Crystal  System  Theory  Remark  Thermodynamic charge transition level ε(0/-1) referenced to the Si0.75Ge0.25 valence band maximum [eV]
Si dangling bond (backed by three Si) with Al in place of the Si near the interface of SiO2 on Si0.75Ge0.25(001) strained to Si  0.8 Å from interface 2 on the Si0.75Ge0.25 side  TASK  one site in one model; one charge is only metastable; the same calculation in HSE06 missed its lab check  0.99